Simulation summary

With DFT-LDA, we obtain for cubic Li$_{3}$NaBr$_{4}$ [Pm$\bar{3}$m] a longitudinal sound velocity v$_{l}$ (polycrystalline) of 3.914 km s⁻¹, a S-wave velocity of the polycrystalline material of 2.268 km s⁻¹ and an elastic Debye temperature θ$_{D}$ of 274.6 K. With rev-vdW-DF2, we obtain for Sr3CdS4 [Pm-3m] a longitudinal sound velocity v$_{l}$ (polycrystalline) of 4.929 km s⁻¹, a S-wave velocity of the polycrystalline material of 2.857 km s⁻¹ and an elastic Debye temperature θ$_{D}$ of 318.2 K. Calculations on cubic AlAg$_{4}$Sc [F$\bar{4}$3m] with SevenNet-0 (machine-learned potential) yield a longitudinal sound velocity v$_{l}$ (polycrystalline) of 4.233 km s⁻¹, a S-wave velocity of the polycrystalline material of 1.744 km s⁻¹ and an elastic Debye temperature θ$_{D}$ of 219.5 K. Calculations on monoclinic Co$_{4}$Ca$_{4}$BCSi$_{2}$ [C2/m] with DFT (PBEsol) yield a longitudinal sound velocity v$_{l}$ (polycrystalline) of 6.100 km s⁻¹, a S-wave velocity of the polycrystalline material of 3.110 km s⁻¹ and an elastic Debye temperature θ$_{D}$ of 403.7 K. With HSE06 hybrid DFT, we obtain for orthorhombic Co$_{4}$LuYGe$_{4}$ [Cmmm] a longitudinal sound velocity v$_{l}$ (polycrystalline) of 5.647 km s⁻¹, a S-wave velocity of the polycrystalline material of 3.348 km s⁻¹ and an elastic Debye temperature θ$_{D}$ of 445.7 K. Calculations on trigonal TaGeAs [P3$_{2}$12] with r2SCAN meta-GGA yield a longitudinal sound velocity v$_{l}$ (polycrystalline) of 4.855 km s⁻¹, a S-wave velocity of the polycrystalline material of 2.686 km s⁻¹ and an elastic Debye temperature θ$_{D}$ of 350.8 K. Calculations on AgAl7 [Fm-3m] with PET-OMat-S (machine-learned potential) yield a longitudinal sound velocity v$_{l}$ (polycrystalline) of 5.274 km s⁻¹, a S-wave velocity of the polycrystalline material of 2.405 km s⁻¹ and an elastic Debye temperature θ$_{D}$ of 316.2 K. Calculations on triclinic W$_{2}$Hg$_{3}$ZnO$_{8}$ [P1] with DFT (PBEsol) yield a longitudinal sound velocity v$_{l}$ (polycrystalline) of 2.969 km s⁻¹, a S-wave velocity of the polycrystalline material of 1.555 km s⁻¹ and an elastic Debye temperature θ$_{D}$ of 207.4 K.